Compound & Case & Functional & d(Re–Si) for the 4th closest Si atom among the neighbours of Re and of its initial site [Å] & Radial force constant for the 4th shortest Re–Si contact (counting Si atoms neighbouring Re or its unrelaxed site) [eV/Å²] \\
\hline
4H-CSi & $\mathrm{Re_{C}}$ center, off-center Re_C at the k site of the 4H polytype, +1 charge state with 2 unpaired electrons & DFT (r2SCAN) & 2.60 & 2.6 \\